DFT results

We ran HISS on C<sub>O</sub> in monoclinic ZrO<sub>2</sub> in P2<sub>1</sub>/c, No. 14 (at the O site with 4 Zr neighbors (average distance 2.21 Å), spin moment 1 μB in the -1 charge state and 0 μB in the -2 charge state) (remark: one charge is never the lowest (negative U)) and found that its mass-weighted displacement ΔQ between the charge states (-1/-2) is 1.92 amu^½ Å and its largest displacement of an atom between the charge states (-1/-2) is 0.11 Å.

We ran DFT-HSE06 on a defect pair of a boron substitutional on carbon and a vanadium substitutional on silicon in 4H-SiC (4H polytype, charge -1, spin 1/2, on the quasi-cubic site of C and the quasi-cubic site of Si, about Cs symmetry, nucleus: C with 3 Si at 1.85 to 1.86 Å and 1 V at 1.97 Å, 1.97 Å from the atom with the most spin, mean of 2 alike) (remark: a mean over unlike nuclei or directions; sensitive to the k-mesh) and found that its principal ¹³C hyperfine value (smallest in size) is -15.6 MHz, its principal ¹³C hyperfine value (middle in size) is -17.2 MHz, its principal ¹³C hyperfine value (largest in size) is -18.7 MHz and its core-polarization part of the isotropic ¹³C hyperfine coupling is 2.83 MHz.

We ran DFT-PBEsol on (Ti, C)-codoped Al<sub>0.75</sub>Sc<sub>0.25</sub>N in the layered hexagonal structure (buckling fixed at zero, 8.33% cation and 8.33% anion substitution, respectively) (σ = 0, single SQS configuration, Al<sub>32</sub>Sc<sub>12</sub>Ti<sub>4</sub>C<sub>4</sub>N<sub>44</sub>) (remark: not checked against measurements) and found that its energy relative to the wurtzite phase is 51.6 meV per formula unit.

We ran rev-vdW-DF2//r2SCAN+rVV10 on HCl-dosed-and-adsorbed Ge(100)(2×1)-H (one H atop each dimer atom, 3.1 HCl taken up per nm²) (1.28 nm² supercell) (remark: a rebuilt layer, which a real surface needn't reach; r2SCAN+rVV10 missed its lab check on level shifts) and found that its shift of the vacuum level from the unmodified surface (against the potential deep in the slab) is 0.88 eV.

When W<sub>i</sub> in m-HfO<sub>2</sub> (total magnetic moment 1 μB for q = -3 and 0 μB for q = -4) is calculated with HISS + one-dimensional multiphonon theory with HSE06 coupling (remark: one charge is never the lowest (negative U); the repulsion is overstated; such values missed their lab check badly, and real capture can be far faster), the direct multiphonon capture cross-section at 300 K (electron capture at charge -3) is 6.4e-23 cm².

We ran rev-vdW-DF2 on a 2-atom Cu cluster on Si(100)-(2×1), with one Cl on each dimer atom (lowest form found, unreacted with the surface) (remark: the same calculation in r2SCAN+rVV10 missed its lab check; an atom lies within the surface; includes the cost of raising sunken adatoms to the surface; rests on an intact structure that is metastable against reacting with the surface) and found that its binding energy per atom against isolated adatoms (positive if bound) is 0.32 eV and its energy to detach one atom as an isolated adatom is 0.63 eV.

When the aqueous cleavage of the In-As bond of InCl2(H2O)-AsH2 (a cluster model of InAs) by acid hydrolysis with H3O⁺ (3 further explicit waters, etchant at 1 mol/L, hydrolysis) is calculated with ωB97M-V/C-PCM//B3LYP-D4 (remark: this method missed its lab check; the metal has fewer neighbors than in many solids, so may react far more easily than its film; the metal may hold too few waters; ωB97M-V's barriers on metals are below measured ones), the Gibbs energy barrier at 25 °C (largest rise from the reactants or any minimum reached first) is 78.1 kJ/mol and the log10 of the Eyring rate per bond in s⁻¹ (25 °C, 1 mol/L of etchant) is -0.9.

When the aqueous cleavage of the Si-N bond of SiF3-NHSiF3 (a cluster model of silicon nitride) by HF2⁻ (3 further explicit waters, etchant at 1 mol/L, associative path) is calculated with ωB97M-V/C-PCM//B3LYP-D4 (remark: this method missed its lab check; a structure keeps a stray imaginary mode), the Gibbs energy of the fourth intermediate relative to the separated reactants (adduct, 25 °C) is -48.9 kJ/mol.

When an O atom (bonded to 1 In and 3 Zn; 2.91 Å from the defect) at interstitial H (charge -1; as H on metal; nearest metals Zn at 1.7 Å, Zn at 1.7 Å, Zn at 2.1 Å, Zn at 2.6 Å and In at 3.1 Å) in a-InZnO (In:Zn = 1:5) is calculated with LAK on r2SCAN geometries (remark: such values missed their lab check; a learned potential made the glass; usually not the lowest form at this charge), the quadrupole coupling C_Q of ¹⁷O is -1.45 MHz.

We ran r2SCAN+rVV10//rev-vdW-DF2 on Ni(CH<sub>3</sub>CH(CH<sub>2</sub>)NCHCHNCH(CH<sub>3</sub>)CH<sub>3</sub>) on the Al-terminated NiAl(100) surface (remark: the same calculation in rev-vdW-DF2 missed its lab check) and found that its formation energy (against Ni(s), CH4(g), NH3(g) and H2(g)) is 4.98 eV.

When an H-decorated O vacancy near the interface of Al<sub>2</sub>O<sub>3</sub> with 4H-SiC(0001) (depth 0.8 Å in a-Al<sub>2</sub>O<sub>3</sub> from interface 1, on Si-face 4H-SiC (0001)) is calculated with DFT-r2SCAN (remark: one site in one model; a lower structure may be missing; the passivant doesn't stay bonded at the defect; not checked against measurements), the binding energy (positive if bound) relative to a free H atom (charge +2 before and after) is 2.42 eV.

We ran HISS on Fe<sub>Y</sub> in bixbyite Y<sub>2</sub>O<sub>3</sub> (Y sublattice position coordinated by 6 O atoms, mean separation 2.28 Å, total spin magnetization 4 μB (charge state -1), 3 μB (charge state -2), metastable state of the -1 defect) (remark: such values missed their lab check) and found that its relaxation energy (charge -1, from the geometry of charge -2) is 1.45 eV, its Huang Rhys factor (charge -1, from the geometry of charge -2) is 54, its effective phonon energy (charge -1, along the -1/-2 configuration coordinate) is 23 meV and its effective phonon energy (charge -2, along the -1/-2 configuration coordinate) is 27 meV.

When amorphous Ru48Al12C40 (melt-quenched) is calculated with r2SCAN on PBEsol geometries (remark: some light atoms bonded to each other; a learned potential made the glass), the rough share of the projected density of states at the Fermi level (on Ru) is 93 %, the rough share of the projected density of states at the Fermi level (on Al) is 1 % and the rough share of the projected density of states at the Fermi level (on C) is 6 %.

We ran LAK on r2SCAN geometries on an O atom (bonded to 2 In, 1 Ga and 1 Zn at 1.89 to 2.49 Å) in In-Ga-Zn oxide (amorphous, 3:2:1 metal atomic ratio) (defect-free quenched configuration #3) (remark: such values missed their lab check; a learned potential made the glass; the sign means little, as η is near 1) and found that its quadrupole coupling C_Q of ¹⁷O is -2.28 MHz.

We ran r2SCAN+rVV10 on the band of the antisymmetric W-C stretch of C bonded to O and W (one mode per cell) at the reacting site after the step W(CO)6 → W(CO)5* + CO* on bare Mo(110) (1.1 nm² cell) (remark: the product may have lower forms) and found that its mean length of the stretching bonds is 2.038 Å, its Cartesian force constant between the bond's two atoms (along the bond) is 8.0 eV/Å² and its share of the named motion in the band is 46 %.

We ran r2SCAN+rVV10 on the reaction TiCl4 → TiCl3* + Cl* (dissociative adsorption) on bare monoclinic WO3(001) (1.08 nm² cell) (remark: not checked against measurements) and found that its adsorption energy before reaction (negative if bound) is -1.13 eV, its reaction energy (from the separated reactants to the product) is -0.82 eV and its reaction energy (from the separated reactants to the product, at the best site found) is -0.93 eV.

When the Al<sub>Hf</sub>-La<sub>Zr</sub> associate in ordered Hf<sub>0.5</sub>Zr<sub>0.5</sub>O<sub>2</sub> in Pc, No. 7 (polar orthorhombic phase, Hf and Zr in alternate (001) planes, charge -1, spin 1/2, about C1 symmetry, nucleus: O with 2 Zr at 2.04 to 2.17 Å and 1 Hf at 2.13 Å, 4.57 Å from the atom with the most spin) is calculated with DFT-HSE06 (remark: this charge is never the stable one), the net p spin on the atom (in its PAW sphere) is 0.027 electrons.

We ran HSE06-D3(BJ)//r2SCAN+rVV10 with a ωB97M-V cluster correction on the etch step (*O)SiF3 + HCl(g) + NH3(g) → *OH + NH3(g) + SiClF3(g) (HCl breaking the last Si-O back bond, with NH3 as the proton's relay; once the site has reacted with 2 HF) on low-cristobalite SiO<sub>2</sub>(101) carrying 4.9 single silanol (≡Si–OH) sites per nm² (cell area 1.63 nm²) (remark: r2SCAN+rVV10 missed its lab check on barriers; a higher saddle may lie on the way; the saddle covers only a later part of the step; the saddle covers only part of the step) and found that its reverse barrier (from an intermediate) is 0.50 eV.

We ran r2SCAN-D4/SMD//B3LYP-D4 with 12 explicit outer waters on the aqueous equilibrium [Cr(H2PO4)(H2O)5]²⁺ + H2PO4⁻ ⇌ [Cr(H2PO4)2(H2O)4]⁺ + H2O (ligand, in any protonation state: phosphate) (remark: the same calculation in ωB97M-V/SMD missed its lab check; the method's mean absolute error on like measurements is 2.9 log units) and found that its log10 of the binding constant at 25 °C is 1.5.

We ran ωB97M-V//ωB97X-D3(BJ) on the gas-phase ligand-exchange reaction RuHCl<sub>3</sub> + BH<sub>3</sub> → RuH<sub>2</sub>Cl<sub>2</sub> + BH<sub>2</sub>Cl (remark: not checked against measurements; a ground state's spin is unsure; one step's saddle wasn't found in DFT) and found that its transition-state enthalpy at 298 K (relative to the separated reactants, triplet path, step 2 of 2) is -91.1 kJ/mol.

We ran optB86b-vdW on ZrSSe (S/Zr/Se, bottom to top) atop monolayer SnS<sub>2</sub>, AbC CaB stacking (stacking order: bottom → top, anions: uppercase, in-plane lattices: strained to match) (remark: not checked against measurements) and found that its electrostatic potential step (vacuum above minus below) is -134.8 mV.

When Cu<sub>Al</sub> in zinc-blende AlAs (ground-state configuration in each charge state) is calculated with DD-r2SCAN (remark: not checked against measurements), the relaxation volume (charge -2, Fermi level at the valence band top) is -1.6 Å³, the relaxation volume (charge -2, Fermi level at the conduction band bottom) is 4.2 Å³, the slope of the formation energy with tensile biaxial strain in the (001) plane (charge -2, Fermi level at the valence band top) is 8 meV/% and the slope of the formation energy with tensile strain under uniaxial stress along [110] (charge -2, Fermi level at the valence band top) is 4 meV/%.

When the reaction H2S(g) → S(surface) + H2(g) on sulfur-modified NiSi(010) (initially bare, 0.9 adsorbed S/nm², Pnma indexing with b as the smallest lattice constant) (1.13 nm² supercell) is calculated with rev-vdW-DF2//r2SCAN+rVV10 (remark: not checked against measurements; a rebuilt layer, which a real surface needn't reach; the starting surface has a lower form), the mean reaction energy (from zero up to this coverage) is -1.88 eV.

When an O atom (bonded to 1 In and 2 Zn; 2.63 Å from the defect) at an O vacancy (charge +2; the missing O was bonded to 1 Ga and 3 Zn; nearest metals Zn at 2.1 Å, Zn at 2.3 Å, Ga at 2.9 Å, Zn at 2.9 Å and Zn at 3.4 Å) in In-Ga-Zn oxide (amorphous, 1:1:2 metal atomic ratio) is calculated with HSE06 on r2SCAN geometries (remark: such values missed their lab check; a learned potential made the glass), the quadrupole coupling C_Q of ¹⁷O is 3.80 MHz.